Simulation summary

monoclinic Ba2GaGeN (space group P2_1/m), H_i, in the growth limit that most favours this defect / r2SCAN+rVV10 with HSE06 band edges / defect formation energy ΔH_D,q (q = +1, E_F = E_V) 0.20 eV
rhombohedral La6O12W (space group R-3), Co_W, in the growth limit that most favours this defect / r2SCAN with HSE06 band edges / defect formation energy ΔH_D,q (q = +2, E_F = E_V) 1.14 eV / defect formation energy ΔH_D,q (q = +1, E_F = E_V) 2.19 eV / defect formation energy ΔH_D,q (q = 0, E_F = E_V) 3.42 eV / defect formation energy ΔH_D,q (q = -1, E_F = E_V) 4.66 eV / defect formation energy ΔH_D,q (q = -2, E_F = E_V) 6.46 eV / defect formation energy ΔH_D,q (q = -3, E_F = E_V) 8.77 eV
monoclinic BiO6ScSr2 (space group P2_1/c), Va_Bi, in the growth limit that most favours this defect / r2SCAN with HSE06 band edges / defect formation energy ΔH_D,q (q = +3, E_F = E_V) 1.47 eV / defect formation energy ΔH_D,q (q = +2, E_F = E_V) 3.00 eV / defect formation energy ΔH_D,q (q = 0, E_F = E_V) 6.79 eV / defect formation energy ΔH_D,q (q = -1, E_F = E_V) 8.54 eV
AgGeSbO5 (space group C2/c), Gd on Ag's site, in the growth that favours it most / r2SCAN with HSE06 band edges (remark: further charges may be stable) / defect formation energy ΔH_D,q (q = +2, E_F = E_V) -2.10 eV
NaPrO2 (space group I41/amd), N on O's site, in the growth that favours it most / r2SCAN with HSE06 band edges / defect formation energy ΔH_D,q (q = +2, E_F = E_V) -0.32 eV
Ba3(BO3)As (space group P63/mmc), Sm on Ba's site, site 2b at 0 0 0.25, in the growth that favours it most / r2SCAN with HSE06 band edges (remark: further charges may be stable) / defect formation energy ΔH_D,q (q = +1, E_F = E_V) -0.54 eV / defect formation energy ΔH_D,q (q = 0, E_F = E_V) 1.69 eV
anti-Ruddlesden-Popper Ca4OSb2 (space group I4/mmm), F_O, in the growth limit that most favours this defect / r2SCAN+rVV10 with HSE06 band edges (remark: further charges may be stable) / defect formation energy ΔH_D,q (q = 0, E_F = E_V) 0.39 eV
monoclinic Li5O6Re (space group C2/m), O_i, in the growth limit that most favours this defect / r2SCAN with HSE06 band edges / defect formation energy ΔH_D,q (q = +3, E_F = E_V) -0.56 eV / defect formation energy ΔH_D,q (q = +2, E_F = E_V) 0.19 eV
rhombohedral ordered Ga0.5Al0.5F3 (space group R-3), Pm_Ga, in the growth limit that most favours this defect / r2SCAN with HSE06 band edges (remark: further charges may be stable) / defect formation energy ΔH_D,q (q = +1, E_F = E_V) -0.28 eV
monoclinic Be2MgS3 (space group Cc), Mg_i, in the growth limit that most favours this defect / r2SCAN with HSE06 band edges (remark: further charges may be stable) / defect formation energy ΔH_D,q (q = +2, E_F = E_V) -2.01 eV / defect formation energy ΔH_D,q (q = +1, E_F = E_V) 1.12 eV / defect formation energy ΔH_D,q (q = 0, E_F = E_V) 4.27 eV
monoclinic BiO9Sb3 (space group P2_1/m), Si_Sb, Wyckoff 4f, x = 0.47, y = 0.01, z = 0.7, chemical potentials from the competing phases the host would decompose into / r2SCAN with HSE06 band edges / defect formation energy ΔH_D,q (q = +2, E_F = E_V) 1.69 eV
ZnSnAsP (space group I212121), Gd on Zn's site, in the growth that favours it most / r2SCAN with HSE06 band edges / defect formation energy ΔH_D,q (q = +1, E_F = E_V) 1.52 eV